Task: estimate the r2SCAN result for Mn2Ir3Ge2 [I4/mmm].
Answer: formation enthalpy -0.2 eV/atom

Q: What does r2SCAN+D4 give for LiSbS2 [C2/m]?
A: The formation enthalpy is -0.8 eV/atom.

Q: What does PBEsol give for a (131) slab of C49-titanium disilicide?
A: The surface formation energy is 1.8 J m⁻².

Task: estimate the r2SCAN result for tetragonal scheelite BVO.
Answer: calculated bandgap energy 2.4 eV

Q: What does r2SCAN+rVV10 give for a (001) slab of BaScSbS [P4/nmm]?
A: The vacuum work function is 1.4 eV.

Q: What does r2SCAN give for cesium fluoride (CsF) [P63/mmc]?
A: The total magnetic moment per atom is 0.0 μB per atom.

Q: What does an estimate of Ce³⁺'s light (r2SCAN+U ΔSCF and a learned potential's force constants) give for Rb5Gd2Sc3O10 [Cmcm]?
A: The estimated ΔE_Stokes(Ce³⁺) is 0.28 eV and the estimated spectral width of each of the two luminescence bands of trivalent cerium at 300 K is 232 meV.

Task: estimate the r2SCAN result for a (11-21) slab of Ag5Al6O12 [P-62m].
Answer: surface formation energy 1.2 J m⁻²